Computed values

BeZnS2 (P-4m2), at 3 GPa
functional: HSE06+D3(BJ)
computed min. direct gap: 4.109 eV

cubic Mg₂AlNbO₆ (Fm3̄m)
functional: PBEsol
average volume per atom: 11 A^3/atom

monoclinic NaLi₂Nb₃O₆ (Cm)
functional: BLYP
hole effective mass (harmonic mean over directions): 0.741 m₀

monoclinic AcLaTl₂Se₄ (P2/m)
functional: optB86b-vdW
remark: doubtful: it includes the strain energy of another functional's geometry
enthalpy of formation: -1.4 eV atom⁻¹

trigonal BaMgLi₂V₂O₈ (P3̄)
functional: r²SCAN+D3(BJ)-ATM
m_e*: 4.54 m₀

trigonal calcium magnesium dioxide (CaMgO₂) (P3₁21)
functional: SevenNet-0 (machine-learned potential)
average volume per atom: 14 A^3/atom

triclinic Ag₂AlGaS₃Te (P1)
functional: r²SCAN
enthalpy of formation: -0.7 eV atom⁻¹

tetragonal NiAuIn₄ (P4/mmm)
functional: LDA
electronic density of states near the Fermi level (within about 0.2 eV): 0.350 states/eV per atom

trigonal In₂AlNP₂ (P3m1)
functional: PET-MAD-S 1.6 (machine-learned potential)
elastic constant C44: 31.44 GPa
polycrystalline Poisson's ratio ν (Hill average): 0.302
empirically estimated Vickers hardness: 5.994 GPa
polycrystalline longitudinal sound velocity: 5.540 km/s
polycrystalline shear wave velocity: 2.953 km/s
Debye temperature Θ_D from the average sound velocity: 360.5 K

trigonal NaLiBe₂P₂ (P3̄m1)
functional: PBEsol
Debye temperature Θ_D from the average sound velocity: 613.0 K

tetragonal Nb₂PtNi (I4/mmm)
functional: PBEsol
elastic constant C13: 173.2 GPa
elastic constant C33: 384.0 GPa
elastic constant C44: 139.4 GPa
polarization-averaged intraband plasma energy: 6.420 eV
ħω_p,ab: 6.533 eV
intraband plasma frequency ω_p (E ∥ c): 6.186 eV

HgZnSe2 (P-4m2), at 4.5 GPa
functional: N12-SX
computed bandgap energy: 1.0 eV

tetragonal Mg₄La₂AlInO₂ (I4/mmm)
functional: r²SCAN
computed bandgap energy: 0.0 eV

2H-ScCuO₂, -1% uniaxial strain along [1-100]
functional: LDA
E_strained − E_unstrained: 0.726 meV atom⁻¹
longitudinal stress in uniaxial tension (+) or compression (−): -1.902 GPa

Ru2Ni (I4/mmm)
functional: HSE06
electronic density of states near the Fermi level (within about 0.2 eV): 0.881 states/eV per atom
Fermi-surface average of v_F: 4.779 10⁵ m/s
polycrystalline shear modulus in the Voigt-Reuss-Hill approximation: 139.1 GPa
Young's modulus (Voigt–Reuss–Hill average): 357.4 GPa
elastic constant C11: 460.5 GPa
elastic constant C12: 184.5 GPa

tetragonal lithium tetrathiophosphate (Li₃PS₄) (I4̄2m)
functional: MS0
average volume per atom: 19 A^3/atom

monoclinic NaTlSe₃ (Cm)
functional: M06-HF
computed bandgap energy: 5.5 eV

tetragonal Au₃AgZn₂ (P4/mmm)
functional: AM05
average volume per atom: 16 A^3/atom

tetragonal Ca₂La₂Ru (P4/mmm)
functional: r²SCAN+rVV10
electronic density of states near the Fermi level (within about 0.2 eV): 0.885 states/eV per atom

cubic VPt (Pm3̄m)
functional: HSE06
computed bandgap energy: 0.0 eV

triclinic In₂AlGaB₂P₆ (P1)
functional: r²SCAN
average volume per atom: 19 A^3/atom

Ag2ZnSiS4 (Pc), -3% uniaxial strain along [001]
functional: LDA
E_strained − E_unstrained: 2.950 meV atom⁻¹
longitudinal stress in uniaxial tension (+) or compression (−): -1.511 GPa

monoclinic Sn₃S₄Se₂ (C2/m), -4.5% uniaxial strain along [010], other dimensions held
functional: LDA
E_strained − E_unstrained: 20.81 meV atom⁻¹
longitudinal stress in uniaxial tension (+) or compression (−): -6.913 GPa

orthorhombic WTi₃ (Cmmm)
functional: r²SCAN+SOC
electronic density of states near the Fermi level (within about 0.2 eV): 1.730 states/eV per atom
Fermi-surface average of v_F: 2.340 10⁵ m/s

Ca2PdO4 (Cmmm)
functional: SevenNet-l3i5 (machine-learned potential)
remark: without LO-TO splitting
top zone-centre optical mode: 496 cm⁻¹

tetragonal HfZrGe₂O₈ (I4̄m2)
functional: PET-MAD-S 1.6 (machine-learned potential)
frequency of the lowest Γ-point optical mode (negative values denote imaginary frequencies): 109.7 cm⁻¹
lattice thermal conductivity (κ_xx + κ_yy + κ_zz)/3 at 300 K: 12.41 W m-1 K-1
phonon thermal conductivity perpendicular to the c-axis at 300 K: 11.63 W m-1 K-1
c-axis component of the lattice thermal conductivity tensor at 300 K: 13.97 W m-1 K-1
Tr(κ_L)/3 at 300 K with zero isotopic mass variance: 12.54 W m-1 K-1

rhombohedral LaAuSeTe (R3̄m)
functional: SevenNet-l3i5 (machine-learned potential)
average volume per atom: 32 A^3/atom

cubic Ba₄O₃ (P4̄3m), +2.4% biaxial strain in the (111) plane
functional: PBEsol
remark: doubtful: the gap is so narrow that the bands may be crossed or inverted
computed bandgap energy: 0.1 eV

rhombohedral In₂Al₃As₃Bi₂ (R3m)
functional: rSCAN
remark: doubtful: it includes the strain energy of another functional's geometry
enthalpy of formation: -0.2 eV atom⁻¹

monoclinic Ba₂LaAsO₆ (C2/m)
functional: r²SCAN+D3(BJ)-ATM
enthalpy of formation: -2.8 eV atom⁻¹

trigonal SnSi₆C (P3m1), at 15 GPa
functional: r²SCAN
remark: without LO-TO splitting
top zone-centre optical mode: 648 cm⁻¹

monoclinic NbMoSi₄ (C2/m)
functional: MS1
enthalpy of formation: -0.3 eV atom⁻¹